Calculated properties

## free-standing rhombohedral (R3) HfO₂(111) slab with 5 cation layers, indexed on a 5.1 × 5.1 × 5.1 Å cell, with 2 × (O replaced by 2 F) on each face per 44 Å² cell, faces named by its polarization as cut
r2SCAN+rVV10 results
remark: not checked against measurements; the film left that phase as it relaxed, and what it became depends on the search
effective coordination number in cation layer 1, counted from the positively polarized surface: 5.7
effective coordination number in cation layer 2, counted from the positively polarized surface: 6.0
effective coordination number in cation layer 3, counted from the positively polarized surface: 6.2
effective coordination number in cation layer 4, counted from the positively polarized surface: 6.0
effective coordination number in cation layer 5, counted from the positively polarized surface: 5.7

## fluorinated anatase TiO₂(101) slab with F densities of 5.2 nm⁻² (terminal) and 5.2 nm⁻² (bridging), Mo atom (in Cl2MoO2; bonded to 2 O and 2 Cl, and to 2 F of the surface) of reacted MoO2Cl2 (turned into Cl2FMoO2 (with F from the slab, on F and Ti)), coverage 0.86 per nm²
PBEsol ΔSCF on r2SCAN+rVV10 geometries results
remark: its lab check passed, but had no case like this; its calibration, in a metal, may not carry over; other products may be lower; less sure, as electrons probably drifted into a level that the hole pulls down; functionals disagree widely; less sure for a transition metal in a compound
Mo 3d5/2 BE (vs. E_vac of the adsorbate-free surface, one-point calibration to experiment): 239.28 eV

## scission of surface-bound CHCHC into surface-bound CHC and CH on Ir(100)
rev-vdW-DF2 results
remark: not checked against measurements
energy change of the surface reaction, each species adsorbed on its own: -0.79 eV

## gas-phase reaction Ru(C2H5)Cp(CO)2 + SiF(OH)(OSiH3)2 → Ru(OSiF(OSiH3)2)Cp(CO)2 + C2H6, second reactant: a molecular model of a silanol beside a fluoride; surface modeled: silica
transition-state theory with Eckart tunneling on ωB97M-V//ωB97X-D3(BJ) results
remark: not checked against measurements; one step's saddle wasn't found in DFT
log10 P_rxn (per collision, T = 100 °C, high-pressure limit): -23.0
log10 P_rxn (per collision, T = 200 °C, high-pressure limit): -19.8
log10 P_rxn (per collision, T = 300 °C, high-pressure limit): -17.7
log10 P_rxn (per collision, T = 400 °C, high-pressure limit): -16.2

## gaseous HfCl3(OAc), name: (acetato)trichlorohafnium
G0W0@ωB97X-D3(BJ)//ωB97X-D3(BJ) results
remark: not checked against measurements
binding energy of the occupied level numbered 19 from the HOMO, degenerate sets counted once: 25.2 eV
binding energy of the occupied level numbered 20 from the HOMO, degenerate sets counted once: 31.6 eV
binding energy of the occupied level numbered 21 from the HOMO, degenerate sets counted once: 34.7 eV

## amorphous In-Ga-Zn oxide (In:Ga:Zn = 1:4:1), O atom (bonded to 3 Ga; 3.45 Å from the defect) at interstitial H (charge -1; as H on metal; nearest metals Ga at 1.7 Å, Zn at 1.9 Å, Zn at 2.6 Å, Ga at 3.1 Å and Ga at 3.3 Å)
LAK on r2SCAN geometries results
remark: such values missed their lab check; a learned potential made the glass; usually not the lowest form at this charge
¹⁷O quadrupole coupling constant (C_Q): 4.89 MHz

## Si dangling bond (backed by three Si) with added S near the interface of SiO2 on Si0.75Ge0.25(001) strained to Si, 0.8 Å into the Si0.75Ge0.25 from interface 2
HISS results
remark: one site in one model; the site was built around H, so may be tight; a lower structure may be missing; the passivant also bonds to other atoms; the defect moves or rebonds away from this site; not checked against measurements
E_b(S) at constant q = +1 (vs. free S atom, E_b > 0 means bound): 4.45 eV
binding energy of S in the p-type limit (E_F at the Si₀.₇₅Ge₀.₂₅ VBM, free-atom reference, positive if bound): 4.21 eV

## dissociation of adsorbed (CH₃)₂NNH₂ into adsorbed CH₃N(CH₂)NH₂ and H on F-precovered Ru(0001) (11.8 F atoms per nm²), 1.02 nm² cell
harmonic transition-state theory on optB88-vdW//rev-vdW-DF2 results
remark: the same calculation in rev-vdW-DF2 missed its lab check on clean surfaces' barriers; the barrier may be too high, as the path starts above the reactants' lowest state; any barrier to entering the layer is left out; may be too fast, as any rise to the separated fragments isn't counted
log₁₀ of the reaction probability per gas-surface collision at 300 °C, without blocking by the layer: 0.0

## WC (tungsten carbide) (P-6m2), Fe diffusion by exchange with a vacancy, on C's site, paired with a vacancy of C
RPBE on r2SCAN geometries results
remark: the same calculation in r2SCAN missed its lab check; an upper bound; a lower path may be missing
E_a for diffusion at constant c_v: 1.64 eV

## SiC (silicon carbide) (F-43m), vanadium on the silicon sublattice at the C-core 90° Shockley partial dislocation, Burgers vector 1/6⟨112⟩, line along ⟨110⟩, glide plane (111), core structure: glide set, with the double-period reconstruction, one defect per 12.3 Å of line
HSE06 on r2SCAN geometries results
remark: the same calculation in r2SCAN missed its lab check in Si
defect–dislocation binding energy at E_F = E_V + 0.55 eV, positive for attraction: 0.51 eV
defect–dislocation binding energy at E_F = E_V + 2.23 eV, positive for attraction: 1.10 eV

## bare (110) face of RuAl, C atom (bonded to H, C and 2 Co, and to Al of the surface) of intact adsorbed dicobalt hexacarbonyl tert-butylacetylene, coverage 1.00 per nm²
r2SCAN+rVV10 results
remark: partly dissociated, with a bond stretched by over 18%; at best metastable, as a reacted form is lower
d(C–H): 1.13 Å
C-C bond distance: 1.40 Å
distance from C to its nearest bonded Co neighbour: 2.19 Å
C-Co bond length (max): 2.22 Å
adsorbate–surface C–Al bond length: 2.17 Å
height above the topmost non-hydrogen atom of the adsorbate-free surface: 1.9 Å

## non-crystalline In-Ga oxide of metal composition In:Ga = 1:1, O atom (bonded to 1 In and 2 Ga at 1.83 to 2.10 Å), defect-free, quenched sample 7
DFT-r2SCAN results
remark: such values missed their lab check; a learned potential made the glass
¹⁷O quadrupole coupling constant (C_Q): 5.11 MHz
EFG tensor asymmetry: 0.38